Within HSE06 + Boltzmann transport with a constant relaxation time, cubic Sr₃Ir₄Sn₄ [I4̄3m, No. 217] (structure optimized with r2SCAN) (remark: the same calculation in r2SCAN missed its lab check on Hall coefficients for a constant mean free path; the mean Hall coefficient's sign depends on the scattering that is assumed) is found to have an ordinary weak-field Hall coefficient at 295 K (negative if electron-like) of -15.0 ×10⁻¹⁰ m³/C.
Within r2SCAN+SOC + Boltzmann transport with a constant relaxation time, B2 LuMg (structure optimized with r2SCAN) (remark: the same calculation in r2SCAN missed its lab check on Hall coefficients for a constant mean free path; the mean Hall coefficient's sign depends on the scattering that is assumed) is found to have an ordinary weak-field Hall coefficient at 295 K (negative if electron-like) of -0.544 ×10⁻¹⁰ m³/C.
Within r2SCAN+SOC + Boltzmann transport with a constant relaxation time, fcc cesium (structure optimized with r2SCAN) (remark: the same calculation in r2SCAN missed its lab check on Hall coefficients for a constant mean free path) is found to have an ordinary weak-field Hall coefficient at 295 K (negative if electron-like) of -7.45 ×10⁻¹⁰ m³/C.
Within r2SCAN + Boltzmann transport with a constant relaxation time, TiP [P63/mmc] (r2SCAN structure) (remark: this method missed its lab check on Hall coefficients for a constant mean free path; the mean Hall coefficient's sign depends on the scattering that is assumed) is found to have an ordinary weak-field Hall coefficient at 295 K (negative if electron-like) (field along a) of 2.39 ×10⁻¹⁰ m³/C, an ordinary weak-field Hall coefficient at 295 K (negative if electron-like) (field along c) of -1.19 ×10⁻¹⁰ m³/C and an ordinary weak-field Hall coefficient at 295 K (negative if electron-like) (averaged over directions) of 1.20 ×10⁻¹⁰ m³/C.
Within r2SCAN + Boltzmann transport with a constant mean free path, cubic ScCu₄Sn [F4̄3m, No. 216] (structure optimized with r2SCAN) (remark: this method missed its lab check; the lattice has imaginary phonons at 295 K in one or more functionals) is found to have an ordinary weak-field Hall coefficient at 295 K (negative if electron-like) of -2.30 ×10⁻¹⁰ m³/C.
Within LAK + Boltzmann transport with a constant relaxation time, BaPd [Cmcm] (r2SCAN structure, axes a < c < b) (remark: the same calculation in r2SCAN missed its lab check on Hall coefficients for a constant mean free path; the mean Hall coefficient's sign depends on the scattering that is assumed; so anisotropic that a polycrystal's value can lie far from the mean) is found to have an ordinary weak-field Hall coefficient at 295 K (negative if electron-like) (field along a) of 50.0 ×10⁻¹⁰ m³/C, an ordinary weak-field Hall coefficient at 295 K (negative if electron-like) (field along b) of 60.0 ×10⁻¹⁰ m³/C, an ordinary weak-field Hall coefficient at 295 K (negative if electron-like) (field along c) of -44.7 ×10⁻¹⁰ m³/C and an ordinary weak-field Hall coefficient at 295 K (negative if electron-like) (averaged over directions) of 21.8 ×10⁻¹⁰ m³/C.
Within LAK + Boltzmann transport with a constant mean free path, orthorhombic OsB2 [Pmmn] (r2SCAN structure, axes a < c < b) (remark: the same calculation in r2SCAN missed its lab check; the mean Hall coefficient's sign depends on the scattering that is assumed) is found to have an ordinary weak-field Hall coefficient at 295 K (negative if electron-like) (field along a) of -0.425 ×10⁻¹⁰ m³/C, an ordinary weak-field Hall coefficient at 295 K (negative if electron-like) (field along b) of -2.74 ×10⁻¹⁰ m³/C, an ordinary weak-field Hall coefficient at 295 K (negative if electron-like) (field along c) of 2.28 ×10⁻¹⁰ m³/C and an ordinary weak-field Hall coefficient at 295 K (negative if electron-like) (averaged over directions) of -0.296 ×10⁻¹⁰ m³/C.
Within r2SCAN+SOC + Boltzmann transport with a constant relaxation time, L12 MgAg₃ (structure optimized with r2SCAN) (remark: the same calculation in r2SCAN missed its lab check on Hall coefficients for a constant mean free path) is found to have an ordinary weak-field Hall coefficient at 295 K (negative if electron-like) of -0.469 ×10⁻¹⁰ m³/C.
Heusler Pd₂HfAl [Fm3̄m, No. 225] (structure optimized with r2SCAN) was studied in r2SCAN + Boltzmann transport with a constant mean free path (remark: this method missed its lab check; the lattice has imaginary phonons at 295 K in one or more functionals; the bands' parts of the mean Hall coefficient nearly cancel, so unequal scattering could change even its sign), where its ordinary weak-field Hall coefficient at 295 K (negative if electron-like) equals 0.123 ×10⁻¹⁰ m³/C.
Within r2SCAN + Boltzmann transport with electron-phonon scattering, B2 LuAu [Pm-3m] (remark: this method missed its lab check on Hall coefficients for a constant mean free path) is found to have an ordinary weak-field Hall coefficient at 295 K (negative if electron-like) of 0.876 ×10⁻¹⁰ m³/C and a phonon-limited Hall mobility at 295 K of 5.0 cm²/(V s).
tetragonal YCuAs₂ [P4/nmm, No. 129] (structure optimized with r2SCAN) was studied in r2SCAN + Boltzmann transport with a constant mean free path (remark: this method missed its lab check; the mean Hall coefficient's sign depends on the scattering that is assumed; the bands' parts of the mean Hall coefficient nearly cancel, so unequal scattering could change even its sign; so anisotropic that a polycrystal's value can lie far from the mean; numerically unsure, as it hardly conducts in one direction), where its ordinary weak-field Hall coefficient at 295 K (negative if electron-like) (field along a) equals 0.247 ×10⁻¹⁰ m³/C, its ordinary weak-field Hall coefficient at 295 K (negative if electron-like) (field along c) equals 2.30 ×10⁻¹⁰ m³/C and its ordinary weak-field Hall coefficient at 295 K (negative if electron-like) (averaged over directions) equals 0.933 ×10⁻¹⁰ m³/C.
Within r2SCAN+SOC + Boltzmann transport with a constant relaxation time, tetragonal HgCd₂ [I4/mmm, No. 139] (structure optimized with r2SCAN) (remark: the same calculation in r2SCAN missed its lab check on Hall coefficients for a constant mean free path; the mean Hall coefficient's sign depends on the scattering that is assumed) is found to have an ordinary weak-field Hall coefficient at 295 K (negative if electron-like) (field along a) of -0.536 ×10⁻¹⁰ m³/C, an ordinary weak-field Hall coefficient at 295 K (negative if electron-like) (field along c) of -1.16 ×10⁻¹⁰ m³/C and an ordinary weak-field Hall coefficient at 295 K (negative if electron-like) (averaged over directions) of -0.745 ×10⁻¹⁰ m³/C.
LaPtAl [Pnma] (r2SCAN structure, axes b < a < c) was studied in LAK + Boltzmann transport with a constant relaxation time (remark: the same calculation in r2SCAN missed its lab check on Hall coefficients for a constant mean free path; the mean Hall coefficient's sign depends on the scattering that is assumed), where its ordinary weak-field Hall coefficient at 295 K (negative if electron-like) (field along a) equals 12.0 ×10⁻¹⁰ m³/C, its ordinary weak-field Hall coefficient at 295 K (negative if electron-like) (field along b) equals -12.1 ×10⁻¹⁰ m³/C, its ordinary weak-field Hall coefficient at 295 K (negative if electron-like) (field along c) equals 6.74 ×10⁻¹⁰ m³/C and its ordinary weak-field Hall coefficient at 295 K (negative if electron-like) (averaged over directions) equals 2.21 ×10⁻¹⁰ m³/C.
Within PBEsol + Boltzmann transport with a constant relaxation time, rhombohedral Zr₂Al₄C₅ [R3̄m, No. 166] (structure optimized with r2SCAN) (remark: the same calculation in r2SCAN missed its lab check on Hall coefficients for a constant mean free path; so anisotropic that a polycrystal's value can lie far from the mean) is found to have an ordinary weak-field Hall coefficient at 295 K (negative if electron-like) (field along a) of 7.34 ×10⁻¹⁰ m³/C, an ordinary weak-field Hall coefficient at 295 K (negative if electron-like) (field along c) of -5.35 ×10⁻¹⁰ m³/C and an ordinary weak-field Hall coefficient at 295 K (negative if electron-like) (averaged over directions) of 3.11 ×10⁻¹⁰ m³/C.
Within r2SCAN + Boltzmann transport with a constant relaxation time, Zr3Cu4Si4 [Immm] (r2SCAN structure, axes a < b < c) (remark: this method missed its lab check on Hall coefficients for a constant mean free path) is found to have an ordinary weak-field Hall coefficient at 295 K (negative if electron-like) (field along a) of -0.492 ×10⁻¹⁰ m³/C, an ordinary weak-field Hall coefficient at 295 K (negative if electron-like) (field along b) of 4.07 ×10⁻¹⁰ m³/C, an ordinary weak-field Hall coefficient at 295 K (negative if electron-like) (field along c) of 7.84 ×10⁻¹⁰ m³/C and an ordinary weak-field Hall coefficient at 295 K (negative if electron-like) (averaged over directions) of 3.81 ×10⁻¹⁰ m³/C.
Within PBEsol + Boltzmann transport with a constant mean free path, tetragonal Ba₅Sn₃ [I4/mcm, No. 140] (structure optimized with r2SCAN) (remark: the same calculation in r2SCAN missed its lab check; so anisotropic that a polycrystal's value can lie far from the mean) is found to have an ordinary weak-field Hall coefficient at 295 K (negative if electron-like) (field along a) of -69.9 ×10⁻¹⁰ m³/C, an ordinary weak-field Hall coefficient at 295 K (negative if electron-like) (field along c) of 65.3 ×10⁻¹⁰ m³/C and an ordinary weak-field Hall coefficient at 295 K (negative if electron-like) (averaged over directions) of -24.8 ×10⁻¹⁰ m³/C.
monoclinic Ca₂Pd₂Ga [C2/c, No. 15] (r2SCAN-relaxed structure, b < c < a) was studied in HSE06 + Boltzmann transport with a constant mean free path (remark: the same calculation in r2SCAN missed its lab check; the mean Hall coefficient's sign depends on the scattering that is assumed; so anisotropic that a polycrystal's value can lie far from the mean), where its ordinary weak-field Hall coefficient at 295 K (negative if electron-like) (averaged over directions) equals 5.58 ×10⁻¹⁰ m³/C.
Within r2SCAN + Boltzmann transport with a constant relaxation time, cubic CaSn₃ [Pm3̄m, No. 221] (structure optimized with r2SCAN) (remark: this method missed its lab check on Hall coefficients for a constant mean free path; the lattice has imaginary phonons at 295 K in one or more functionals) is found to have an ordinary weak-field Hall coefficient at 295 K (negative if electron-like) of 4.32 ×10⁻¹⁰ m³/C.
Within r2SCAN+SOC + Boltzmann transport with a constant mean free path, beta-ditantalum hydride [C222, No. 21] (crystal structure from r²SCAN, cell edges a, b, c in order of increasing length) (remark: the same calculation in r2SCAN missed its lab check) is found to have an ordinary weak-field Hall coefficient at 295 K (negative if electron-like) (field along a) of 2.94 ×10⁻¹⁰ m³/C, an ordinary weak-field Hall coefficient at 295 K (negative if electron-like) (field along b) of 1.53 ×10⁻¹⁰ m³/C, an ordinary weak-field Hall coefficient at 295 K (negative if electron-like) (field along c) of 1.04 ×10⁻¹⁰ m³/C and an ordinary weak-field Hall coefficient at 295 K (negative if electron-like) (averaged over directions) of 1.84 ×10⁻¹⁰ m³/C.
Within PBEsol + Boltzmann transport with a constant mean free path, rhombohedral HgIn [R3̄m, No. 166] (structure optimized with r2SCAN) (remark: the same calculation in r2SCAN missed its lab check) is found to have an ordinary weak-field Hall coefficient at 295 K (negative if electron-like) (field along a) of -0.438 ×10⁻¹⁰ m³/C, an ordinary weak-field Hall coefficient at 295 K (negative if electron-like) (field along c) of -0.417 ×10⁻¹⁰ m³/C and an ordinary weak-field Hall coefficient at 295 K (negative if electron-like) (averaged over directions) of -0.431 ×10⁻¹⁰ m³/C.
Within r2SCAN + Boltzmann transport with a constant relaxation time, orthorhombic LaCoAl₄ [Pmma, No. 51] (r2SCAN-relaxed structure, b < c < a) (remark: this method missed its lab check on Hall coefficients for a constant mean free path; a component's sign depends on the scattering that is assumed) is found to have an ordinary weak-field Hall coefficient at 295 K (negative if electron-like) (field along a) of 37.8 ×10⁻¹⁰ m³/C, an ordinary weak-field Hall coefficient at 295 K (negative if electron-like) (field along b) of 29.8 ×10⁻¹⁰ m³/C, an ordinary weak-field Hall coefficient at 295 K (negative if electron-like) (field along c) of 61.3 ×10⁻¹⁰ m³/C and an ordinary weak-field Hall coefficient at 295 K (negative if electron-like) (averaged over directions) of 42.9 ×10⁻¹⁰ m³/C.
Within HSE06 + Boltzmann transport with a constant mean free path, Ta3Ni2Si [Fd-3m] (r2SCAN structure) (remark: the same calculation in r2SCAN missed its lab check; the mean Hall coefficient's sign depends on the scattering that is assumed) is found to have an ordinary weak-field Hall coefficient at 295 K (negative if electron-like) of -7.17 ×10⁻¹⁰ m³/C.
half-Heusler MgCuBi (structure optimized with r2SCAN) was studied in PBEsol + Boltzmann transport with a constant mean free path (remark: the same calculation in r2SCAN missed its lab check), where its ordinary weak-field Hall coefficient at 295 K (negative if electron-like) equals 1.07 ×10⁻¹⁰ m³/C.
Within r2SCAN+SOC + Boltzmann transport with a constant relaxation time, tetragonal Li₂AuSn₂ [I4₁/amd, No. 141] (structure optimized with r2SCAN) (remark: the same calculation in r2SCAN missed its lab check on Hall coefficients for a constant mean free path) is found to have an ordinary weak-field Hall coefficient at 295 K (negative if electron-like) (field along a) of 3.34 ×10⁻¹⁰ m³/C, an ordinary weak-field Hall coefficient at 295 K (negative if electron-like) (field along c) of 1.18 ×10⁻¹⁰ m³/C and an ordinary weak-field Hall coefficient at 295 K (negative if electron-like) (averaged over directions) of 2.62 ×10⁻¹⁰ m³/C.
SrGe2 [P-3m1] (r2SCAN structure) was studied in HSE06 + Boltzmann transport with a constant relaxation time (remark: the same calculation in r2SCAN missed its lab check on Hall coefficients for a constant mean free path; the mean Hall coefficient's sign depends on the scattering that is assumed; so anisotropic that a polycrystal's value can lie far from the mean), where its ordinary weak-field Hall coefficient at 295 K (negative if electron-like) (field along a) equals 103 ×10⁻¹⁰ m³/C, its ordinary weak-field Hall coefficient at 295 K (negative if electron-like) (field along c) equals 27.6 ×10⁻¹⁰ m³/C and its ordinary weak-field Hall coefficient at 295 K (negative if electron-like) (averaged over directions) equals 77.8 ×10⁻¹⁰ m³/C.
monoclinic Nb₂Se₃ [P2₁/m, No. 11] (structure optimized with r2SCAN, axes chosen so that c > a > b) was studied in r2SCAN + Boltzmann transport with a constant mean free path (remark: this method missed its lab check; a component's sign depends on the scattering that is assumed; the bands' parts of the mean Hall coefficient nearly cancel, so unequal scattering could change even its sign; so anisotropic that a polycrystal's value can lie far from the mean), where its ordinary weak-field Hall coefficient at 295 K (negative if electron-like) (averaged over directions) equals 0.634 ×10⁻¹⁰ m³/C.
orthorhombic SrZnSb₂ [Pnma, No. 62] (r2SCAN-relaxed structure, b < c < a) was studied in r2SCAN + Boltzmann transport with a constant relaxation time (remark: this method missed its lab check on Hall coefficients for a constant mean free path; without dispersion, so weakly bound layers or chains may lie too far apart; its Fermi surface is small, so slight doping could change this greatly), where its ordinary weak-field Hall coefficient at 295 K (negative if electron-like) (field along a) equals 1020 ×10⁻¹⁰ m³/C, its ordinary weak-field Hall coefficient at 295 K (negative if electron-like) (field along b) equals 261 ×10⁻¹⁰ m³/C, its ordinary weak-field Hall coefficient at 295 K (negative if electron-like) (field along c) equals 175 ×10⁻¹⁰ m³/C and its ordinary weak-field Hall coefficient at 295 K (negative if electron-like) (averaged over directions) equals 486 ×10⁻¹⁰ m³/C.
monoclinic Ca₅Au₂ [C2/c, No. 15] (r2SCAN-relaxed structure, b < c < a) was studied in HSE06 + Boltzmann transport with a constant relaxation time (remark: the same calculation in r2SCAN missed its lab check on Hall coefficients for a constant mean free path; the mean Hall coefficient's sign depends on the scattering that is assumed), where its ordinary weak-field Hall coefficient at 295 K (negative if electron-like) (averaged over directions) equals -1.41 ×10⁻¹⁰ m³/C.
CsCl-type YAl (structure optimized with r2SCAN) was studied in HSE06 + Boltzmann transport with a constant relaxation time (remark: the same calculation in r2SCAN missed its lab check on Hall coefficients for a constant mean free path), where its ordinary weak-field Hall coefficient at 295 K (negative if electron-like) equals -5.79 ×10⁻¹⁰ m³/C.
Within LAK + Boltzmann transport with a constant relaxation time, rhombohedral KZrS₂ [R3̄m, No. 166] (structure optimized with r2SCAN) (remark: the same calculation in r2SCAN missed its lab check on Hall coefficients for a constant mean free path; the lattice has imaginary phonons at 295 K in one or more functionals; so anisotropic that a polycrystal's value can lie far from the mean) is found to have an ordinary weak-field Hall coefficient at 295 K (negative if electron-like) (field along a) of -4.43 ×10⁻¹⁰ m³/C, an ordinary weak-field Hall coefficient at 295 K (negative if electron-like) (field along c) of -2.97 ×10⁻¹⁰ m³/C and an ordinary weak-field Hall coefficient at 295 K (negative if electron-like) (averaged over directions) of -3.95 ×10⁻¹⁰ m³/C.
orthorhombic TaRhSi [Pnma, No. 62] (structure optimized with r2SCAN, axes chosen so that c > a > b) was studied in r2SCAN+SOC + Boltzmann transport with a constant relaxation time (remark: the same calculation in r2SCAN missed its lab check on Hall coefficients for a constant mean free path; the mean Hall coefficient's sign depends on the scattering that is assumed), where its ordinary weak-field Hall coefficient at 295 K (negative if electron-like) (field along a) equals -11.2 ×10⁻¹⁰ m³/C, its ordinary weak-field Hall coefficient at 295 K (negative if electron-like) (field along b) equals 5.55 ×10⁻¹⁰ m³/C, its ordinary weak-field Hall coefficient at 295 K (negative if electron-like) (field along c) equals -28.8 ×10⁻¹⁰ m³/C and its ordinary weak-field Hall coefficient at 295 K (negative if electron-like) (averaged over directions) equals -11.5 ×10⁻¹⁰ m³/C.
Chevrel phase CaMo₆S₈ (structure optimized with r2SCAN) was studied in HSE06 + Boltzmann transport with a constant relaxation time (remark: the same calculation in r2SCAN missed its lab check on Hall coefficients for a constant mean free path), where its ordinary weak-field Hall coefficient at 295 K (negative if electron-like) (field along a) equals 14.7 ×10⁻¹⁰ m³/C, its ordinary weak-field Hall coefficient at 295 K (negative if electron-like) (field along c) equals 19.7 ×10⁻¹⁰ m³/C and its ordinary weak-field Hall coefficient at 295 K (negative if electron-like) (averaged over directions) equals 16.3 ×10⁻¹⁰ m³/C.